formula  symmetry  functional  result
cesium strontium gallium oxide (CsSr2GaO4)  Cmcm  r2SCAN with spin–orbit coupling  hole-band spin splitting 0.00 meV; coefficient α of the SOC-induced valence-band spin splitting 0.00 eV Å; spin splitting of the conduction band 0.00 meV; conduction-band spin-splitting coefficient α 0.00 eV Å
YPd2B  P6222  DFT (r2SCAN)  DOS at E_F 0.21 per eV per atom